Simulation summary

Q: What does PBEsol on HSE06 geometries give for the O vacancy paired with a La dopant on a Hf site in monoclinic hafnia (charge -2, spin 1/2, on the O site with 3 Hf at a mean 2.08 Å, about C1 symmetry, nucleus: La with 7 O at 2.25 to 3.15 Å, part of the defect, 3.49 Å from the atom with the most spin) (remark: hardly checked against measurements for such a metal; the isotropic part lacks core polarization)?
A: The ¹³⁹La Fermi contact hyperfine coupling is -9.31 MHz and the axial component T of the ¹³⁹La A-tensor (A∥ = a_iso + 2T) is 6.03 MHz.

Q: What does PBEsol on HSE06 geometries give for the O vacancy paired with the O vacancy in hexagonal lanthana [#164] (charge +1, spin 1/2, on the O site with 6 La at a mean 2.73 Å and the O site with 4 La at a mean 2.39 Å, about Cs symmetry, nucleus: La with 6 O at 2.33 to 2.74 Å, 6.69 Å from the atom with the most spin) (remark: hardly checked against measurements for such a metal; the orbital term is left out, and may be large; the isotropic part lacks core polarization)?
A: The ¹³⁹La Fermi contact hyperfine coupling is 40.4 MHz and the axial component T of the ¹³⁹La A-tensor (A∥ = a_iso + 2T) is 11.3 MHz.

Q: What does r2SCAN on HSE06 geometries give for a La dopant on a Zr site in HZO (HfZrO4) [#7] (polar orthorhombic phase, Hf and Zr in alternate (001) planes, charge +1, spin 1, about C1 symmetry, nucleus: La with 8 O at 2.29 to 3.00 Å, part of the defect, 4.72 Å from the atom with the most spin) (remark: a lower, rearranged state exists; the defect's images may have set the spin's place; the isotropic part lacks core polarization)?
A: The ¹³⁹La Fermi contact hyperfine coupling is 76.3 MHz and the axial component T of the ¹³⁹La A-tensor (A∥ = a_iso + 2T) is 22.7 MHz.

Q: What does r2SCAN on HSE06 geometries give for a La dopant on a Zr site in monoclinic zirconium dioxide (charge 0, spin 1/2, about C1 symmetry, nucleus: La with 7 O at 2.25 to 2.44 Å, part of the defect, 2.37 Å from the atom with the most spin) (remark: a lower, rearranged state exists; the isotropic part lacks core polarization)?
A: The ¹³⁹La Fermi contact hyperfine coupling is 137 MHz and the axial component T of the ¹³⁹La A-tensor (A∥ = a_iso + 2T) is 42.8 MHz.

Q: What does r2SCAN on HSE06 geometries give for La on Al's site in alpha-Al2O3 [R-3c] (charge +2, spin 1, about C1 symmetry, nucleus: La with 10 O at 2.13 to 3.02 Å, part of the defect, 4.14 Å from the atom with the most spin) (remark: the isotropic part lacks core polarization)?
A: The ¹³⁹La Fermi contact hyperfine coupling is 63.8 MHz and the axial component T of the ¹³⁹La A-tensor (A∥ = a_iso + 2T) is 21.9 MHz.